Calculated properties

* BaO2 (space group Pa-3): DD-r2SCANH theoretical band gap Eg 5.71 eV
* CdZn3Se3Te (space group Pmm2, No. 25), -1.2% uniaxial strain along [010]: DFT-HSE06 theoretical band gap Eg 1.68 eV
* LaAgO3 (lanthanum silver oxide) (space group Ama2, No. 40): DFT-PBEsol theoretical band gap Eg 1.30 eV
* intermetallic Ba2Ca6Zn3Ag (space group I4mm, No. 107): DFT-HSE06 theoretical band gap Eg 0.00 eV
* HfZrTi2S8 (space group P3m1): rev-vdW-DF2 theoretical band gap Eg 0.26 eV
* intermetallic Cu3Zn (space group P4/mmm, No. 123): DFT-r2SCAN theoretical band gap Eg 0.00 eV
* CdWN2 (space group P63mc): DFT-r2SCAN theoretical band gap Eg 0.00 eV
* RbTlPdF3Br (space group Pm, No. 6), +2% biaxial strain in the (001) plane, other dimensions held: GW (G₀W₀@HSE06) theoretical band gap Eg 4.94 eV
* TaIrSi (tantalum iridium silicide) (space group F-43m, No. 216), -1.5% uniaxial strain along [111]: DFT-PBEsol theoretical band gap Eg 0.69 eV
* Ti4C2GeZn (space group P-6m2), on the lattice of Ti4C2GeSn: DFT-HSE06 theoretical band gap Eg 0.00 eV
* Li3LaAs2 (lithium lanthanum arsenide) (space group P-3m1, No. 164), on the lattice of Li3LaSb2: DFT-HSE06 theoretical band gap Eg 1.12 eV
* intermetallic TaMoPt2 (space group Cmmm, No. 65): DFT-HSE06 theoretical band gap Eg 0.00 eV
* Ga4AlPSb4 (space group R3m, No. 160): OFR2 theoretical band gap Eg 0.00 eV
* intermetallic LaAgMgAl4 (space group P4/mmm, No. 123), on the lattice of LaAgMgIn4: HSE12s theoretical band gap Eg 0.00 eV
* Cu2BrI (space group P42cm, No. 101): B1WC theoretical band gap Eg 3.16 eV
* MgZnSi2As4 (space group Pc): PBEsol+U theoretical band gap Eg 1.13 eV